First-principles data

gas-phase reaction Co(guan)2 → Co(guan) + guan, guan: N,N'-diisopropyl-2-dimethylamidoguanidinato; PBE0-D3(BJ) (remark: a ground state's spin is unsure); Co-N distance to the leaving ligand in the reactant 2.016 Å; total Wiberg-Mayer bond order to the leaving ligand 0.69; Bader charge on the leaving ligand in the reactant -0.60 e; electronic dissociation energy to unrelaxed fragments 492 kJ/mol